At the r2SCAN level, ZrNiCu2 intermetallic (Cm, monoclinic) shows a calculated density of 8.34 g/cc, an energy relative to the most stable decomposition products of 39 meV/atom, a cohesive energy (E_coh) of 4.77 eV/atom and a Fermi-level density of states of 0.61 per eV per atom.
According to r2SCAN, Ga3AlO3 (gallium aluminum oxide) (C2/m, monoclinic) has a calculated density of 5.29 g/cc, an energy relative to the most stable decomposition products of 141 meV/atom, a cohesive energy (E_coh) of 4.75 eV/atom and a Fermi-level density of states of 0.08 per eV per atom.
At the r2SCAN level, Fe2B3 (iron boride) (Cmcm, orthorhombic) shows a calculated density of 6.11 g/cc, an energy relative to the most stable decomposition products of 110 meV/atom, a cohesive energy (E_coh) of 5.68 eV/atom and a Fermi-level density of states of 0.36 per eV per atom.
According to r2SCAN, Ir3ZrRhBi3O14 (C2, monoclinic) has a calculated density of 10.02 g/cc, an energy relative to the most stable decomposition products of 33 meV/atom, a cohesive energy (E_coh) of 5.01 eV/atom and a Fermi-level density of states of 0.36 per eV per atom.